First-principles data

r2SCAN+rVV10 predicts that TlPSe2S (Cmmm) has a magnetization M of 0.00 μB per atom.

r²SCAN predicts that Be2Al2Te5 (Imm2) has a magnetization M of 0.00 μB per atom.

r2SCAN+rVV10 predicts that Cs3Sb2I6Br3 (R3m, #160) has a magnetization M of 0.00 μB per atom.

r2SCAN+rVV10 gives RbInAl2Te4 (I422) a magnetization M of 0.00 μB per atom.

r²SCAN gives the lutetium platinum cadmium antimonide LuPt2CdSb2 (P-4m2, #115) a magnetization M of 0.00 μB per atom.

r²SCAN predicts that Os2PtBe intermetallic (P4mm, #99) has a magnetization M of 0.00 μB per atom.

r²SCAN predicts that Li2GeSe3 (Cmc21) has a magnetization M of 0.00 μB per atom.

r²SCAN predicts that the lanthanum nickel silicide LaNiSi (I41md, #109) has a magnetization M of 0.00 μB per atom.

r²SCAN predicts that ErTaO4 (I41/amd) (remark: 4f moments left out) has a magnetization M of 0.00 μB per atom.

GGA-PBEsol predicts that the indium molybdenum sulfide InMoS2 (P-6m2, #187) has a magnetization M of 0.00 μB per atom.

r2SCAN+rVV10 gives AgBiSeCl2 (Cmcm, #63) a magnetization M of 0.00 μB per atom.

r²SCAN gives Nb2MoSn intermetallic (P42/mmc, #131) a magnetization M of 0.00 μB per atom.